Simulation summary

Ga9Cu2Y3 [C2/m]; PBEsol; a: 12.70 angstrom; length of lattice vector b: 9.815 angstrom; cell parameter along the c axis: 4.129 angstrom
DyNbO4 [C2/c], (010) surface, 10.9 Å film; HSE06 (remark: doubtful: the k-points may have missed a band edge, or a crossing of bands); EA: 3.2 eV
Bi2MgBa2 (1 0 0) surface [Cmc2_1], 9.9 Å film; PBEsol; EA: 3.0 eV
InGeTe3 [P-31m], two-dimensional (2D) nanosheet, 2 layers; LDA; EA: 4.8 eV
Co5Ni2 [C2/m]; EAM (force field); bulk modulus K: 220 GPa
Ir2CaSiGe [P4/nmm]; PBEsol; C33: 219.5 GPa; C44: 45.91 GPa; Poisson's ratio from the Hill-averaged bulk and shear moduli: 0.367; polycrystalline longitudinal elastic wave velocity v_l: 4.663 km/s; isotropic aggregate V_S: 2.136 km/s; Debye temperature from elastic constants: 278.4 K
Sc4CoCu3 [P4/mmm]; r2SCAN; density of states within about 0.2 eV of the Fermi energy: 0.644 states/eV per atom; spin polarization P close to the Fermi level: 7.71 %; modulus of rigidity (Hill average): 47.81 GPa; VRH Young's modulus: 123.0 GPa; C11: 156.6 GPa; C12: 63.60 GPa
Ba2LaAg6, (10-10) film, about 7 Å thick ({11-20} on the underlying hexagonal axes); HISS; theoretical bandgap energy: 0.0 eV
BiHgAs (11-20) surface [P3m1], 10.2 Å film; HISS+SOC (remark: doubtful: this k-mesh is coarse for a metal); EA: 4.0 eV
stannite-type CZTSe, lithium on the tin site (LiSn), 1 in 4; PBEsol (remark: doubtful); substitution energy: 0.0 eV
zircon-type holmium orthovanadate (1 0 0) surface, 7.1 Å film; PBEsol; mean nearest-neighbor separation: 1.789 angstrom; geometric slab thickness excluding atomic radii: 6.064 angstrom; minimum nearest-neighbour distance: 1.658 angstrom
ordered Mg0.2Cd0.4Hg0.4Te (1 0 0) surface [Imm2], 9.2 Å film; MS-B86bl; theoretical minimum vertical band gap: 1.244 eV